Calculated properties

At the PBEsol on HSE06 geometries level, O on N's site next to a vacancy of B in BN (F-43m) (charge +1, spin 3/2, about C3v symmetry, nucleus: B with 4 N at 1.53 to 1.57 Å, 1.53 Å from the atom with the most spin, mean of 3 alike) (remark: a state with opposed spins is lower; not HSE06's ground state) shows an isotropic ¹¹B hyperfine coupling a of -5.05 MHz, an axial ¹¹B hyperfine coupling b (A∥ = a + 2b) of 0.87 MHz, a quadrupole coupling eQVzz/h of ¹¹B of 0.33 MHz and a net spin on the atom (in its Voronoi cell) of 0.001 electrons.